First-principles data

crystal	case	method	remark	result
HfO2(-111) (monoclinic phase, bare surface)	ligand transfer O* + TiF4 → O-TiF3* + F*, which hands F to a top Hf atom (originally bonded to 6 O), 1.31 nm² cell	r²SCAN+rVV10	not checked against measurements	reactant adsorption energy before reaction (negative means binding) -3.11 eV; reaction energy referenced to the separated reactants -2.88 eV; E_rxn at the lowest-energy site found, separated reactants → product -3.01 eV
otherwise H-covered Ge(110)	reaction Si3H8(g) → SiH(SiH3)2* + H* (dissociative adsorption) at two bonded surface atoms (bare Ge and bare Ge), 1.36 nm² cell	HSE06-D3(BJ)//r²SCAN+rVV10	not checked against measurements	reactant adsorption energy (negative if bound) -0.77 eV; energy of reaction, from isolated reactants to product -2.07 eV
otherwise H-terminated Si(110)	reaction Ga(C2H5)3(g) → Ga(C2H5)2* + C2H5* (dissociative adsorption) at two bonded surface atoms (bare Si and bare Si), 1.25 nm² cell	RPBE//r²SCAN+rVV10	not checked against measurements	reactant adsorption energy (negative if bound) 0.13 eV; energy of reaction, from isolated reactants to product -1.67 eV
amorphous InGaZnO4 with 6.9 OH per nm²	reaction O-WF5* + H2O → O-WF4(OH)* + HF (co-reactant's ligand exchange; following O-H* + WF6 → O-WF5* + HF; the grafted W is bonded to one O and one OH of the surface), 1.16 nm² cell	rev-vdW-DF2//r²SCAN+rVV10	not checked against measurements; one patch of a glass that a learned potential made	reactant adsorption energy (negative if bound) -0.83 eV; reaction energy from separated reactants to separated products -0.01 eV; reaction energy from separated reactants to adsorbed products, before desorption -0.40 eV; ΔE_des of the gaseous product 0.38 eV
(0001) face of 4H-SiC with one hydrogen atom bonded to every surface silicon atom	etch step (*C)3SiH + H2O(g) → (*C)3Si(OH) + H2(g) (H2O replacing H), 0.98 nm² cell	HSE06-D3(BJ)//r²SCAN+rVV10 with a CCSD(T) cluster correction	not checked against measurements; on the hexagonally stacked one of this polytype's two terraces	E_ads of the reactant (negative if bound) -0.10 eV; reaction energy from separated reactants to separated products -0.90 eV; reaction energy from separated reactants to adsorbed products -0.95 eV; E_des of the gaseous product 0.06 eV
clean α-MoO3(010)	ligand transfer O* + Htfac → O-H* + tfac* (tfac = trifluoroacetylacetonate), which hands tfac to a top Mo atom (originally bonded to 6 O), 1.29 nm² cell	r²SCAN+rVV10	not checked against measurements; the slab may be too thin	reactant adsorption energy before reaction (negative means binding) -0.42 eV; reaction energy referenced to the separated reactants 0.13 eV
α-cristobalite SiO2(101) surface with a single-silanol density of 4.9 nm⁻²	reaction O-MoCl2(OH)2* + H2O → O-MoCl(OH)3* + HCl (co-reactant's ligand exchange; following O-H* + MoCl5 → O-MoCl4* + HCl and then O-MoCl4* + H2O → O-MoCl3(OH)* + HCl and then O-MoCl3(OH)* + H2O → O-MoCl2(OH)2* + HCl; the grafted Mo is bonded to one O of the surface), 1.63 nm² cell	ωB97M-V//r²SCAN+rVV10	not checked against measurements	reactant adsorption energy (negative if bound) -0.82 eV; E_rxn at the most stable site found (separated products vs. separated reactants) 0.01 eV
YF3(010)	ligand transfer F* + BCl3 → Cl* + BFCl2, which hands Cl to a top Y atom (originally bonded to 8 F), 1.66 nm² cell	RPBE//r²SCAN+rVV10	not checked against measurements	reactant adsorption energy before reaction (negative means binding) 0.32 eV; reaction energy from the separated reactants to the separated products -0.24 eV; reaction energy from the separated reactants to the adsorbed products, before desorption 0.14 eV; energy change on desorption of the gaseous product -0.38 eV